First-principles data

## MnFe2PdNi2 [#99], (110) face, d_slab = 7.4 Å
r2SCAN results
mean density of states in a window of roughly ±0.2 eV centred on EF: 0.641 states/eV per atom
near-EF spin polarization: -51.58 %
largest atomic spin magnetic moment: 4.184 Bohr magnetons

## Ti3PdAl2, (100)-oriented slab, ~10 Å thick ({110} of the parent tetragonal lattice)
r2SCAN results
mean density of states in a window of roughly ±0.2 eV centred on EF: 1.194 states/eV per atom

## Pt3Au [#47], (110) face, d_slab = 4.6 Å
WC results
remark: doubtful
mean density of states in a window of roughly ±0.2 eV centred on EF: 1.709 states/eV per atom

## TaCrGe, (10-10)-oriented slab, roughly 12 angstroms thick, using the ordered phase's crystallographic axes
r2SCAN results
mean density of states in a window of roughly ±0.2 eV centred on EF: 0.449 states/eV per atom
near-EF spin polarization: -44.55 %
largest atomic spin magnetic moment: 2.642 Bohr magnetons

## Mg3Y3PtPd2 [P-62m], (10-10) surface, 12.6 Å film
WC results
mean density of states in a window of roughly ±0.2 eV centred on EF: 0.827 states/eV per atom

## TaCu5 [#123], (110) face, d_slab = 7.7 Å
optPBE-vdW results
mean density of states in a window of roughly ±0.2 eV centred on EF: 0.596 states/eV per atom

## Pt7Ag6 [R-3m], (10-11) surface, 9.0 Å film
HISS results
mean density of states in a window of roughly ±0.2 eV centred on EF: 0.293 states/eV per atom

## PdNi2Sn4 [#166], (10-11) face, d_slab = 10.6 Å
r2SCAN results
mean density of states in a window of roughly ±0.2 eV centred on EF: 0.449 states/eV per atom

## Y3As2Bi [#164]
WC results
mean density of states in a window of roughly ±0.2 eV centred on EF: 0.203 states/eV per atom

## Mg3Y3Ir2Au [P-62m]
optB88-vdW results
mean density of states in a window of roughly ±0.2 eV centred on EF: 0.643 states/eV per atom

## ZrAgAl [#63], (110) face, d_slab = 9.1 Å
rev-vdW-DF2 results
mean density of states in a window of roughly ±0.2 eV centred on EF: 0.811 states/eV per atom

## VCr2Mn [#139]
PBEsol results
mean density of states in a window of roughly ±0.2 eV centred on EF: 0.681 states/eV per atom
GH: 123.3 GPa
aggregate Young's modulus Y (VRH): 321.1 GPa
elastic tensor component C11: 426.6 GPa
elastic tensor component C12: 236.3 GPa
elastic tensor component C13: 149.9 GPa

## Np [#129], (100) face, d_slab = 4.6 Å
r2SCAN results
mean density of states in a window of roughly ±0.2 eV centred on EF: 3.099 states/eV per atom

## NbWS3Se [P21/m], sheet, 2 layers
r²SCAN+rVV10+SOC results
mean density of states in a window of roughly ±0.2 eV centred on EF: 0.405 states/eV per atom

## Hf6C5O [C2/m], (010) surface, 9.8 Å film
PBEsol results
remark: doubtful
mean density of states in a window of roughly ±0.2 eV centred on EF: 0.395 states/eV per atom

## LaY4Se5 [#166]
HSEsol results
mean density of states in a window of roughly ±0.2 eV centred on EF: 0.455 states/eV per atom